First-principles data

Within HSE06, Ag2O3Te(001) surface in P21/c, no. 14 (7.2 Å slab) is found to have a calculated energy gap of 2.84 eV.

Within PBEsol, Au2Sn(100) surface in I4/mmm, no. 139 (13.0 Å slab) is found to have an electron work function of 4.64 eV.